First-principles data

## gas-phase dissociative ionization e⁻ + Al(Me-amd) → Al + Me-amd⁺ (rearranged) + 2 e⁻, Me-amd: N,N'-dimethylacetamidinato
PBE0-D3(BJ)//ωB97X-D3(BJ) results
remark: not checked against measurements
thermochemical onset at 0 K: 12.43 eV

## gas-phase dissociative electron attachment e⁻ + InMe(OMe)2 → InMe(OMe) + OCH3⁻
ωB97M-V//ωB97X-D3(BJ) results
remark: not checked against measurements
thermochemical onset at 0 K: 1.59 eV

## gas-phase ion-pair formation e⁻ + GeMe(OMe) → Ge(OMe)⁺ + CH3⁻ + e⁻
ωB97M-V//ωB97X-D3(BJ) results
remark: not checked against measurements
thermochemical onset at 0 K: 9.16 eV

## gas-phase dissociative electron attachment e⁻ + Si(nPr)Cl2 → SiCl2⁻ + nPr
PBE0-D3(BJ)//ωB97X-D3(BJ) results
remark: not checked against measurements
thermochemical onset at 0 K: 0.73 eV

## the gas-phase dissociative electron attachment e⁻ + Mo(allyl)(CO)2 → Mo(CO)2⁻ + allyl
PBE0-D3(BJ)//ωB97X-D3(BJ) results
remark: not checked against measurements; a ground state's spin is unsure
thermochemical onset at 0 K: 1.65 eV

## gas-phase dissociative ionization e⁻ + Zr(NMe2)(OH) → Zr(OH) + NMe2⁺ + 2 e⁻
B2GP-PLYP-D3(BJ)//ωB97X-D3(BJ) results
remark: not checked against measurements; a ground state's spin is unsure; spin-contaminated; the ion is taken intact, though it has a lower isomer
thermochemical onset at 0 K: 12.63 eV

## the gas-phase ion-pair formation e⁻ + GaMe2(OEt) → GaMe(OEt)⁺ + CH3⁻ + e⁻
r²SCAN-D4//ωB97X-D3(BJ) results
remark: not checked against measurements
thermochemical onset at 0 K: 9.55 eV

## gas-phase dissociative electron attachment e⁻ + ZnMe(nPr) → Zn(nPr)⁻ + CH3
PBE0-D3(BJ)//ωB97X-D3(BJ) results
remark: not checked against measurements
thermochemical onset at 0 K: 2.21 eV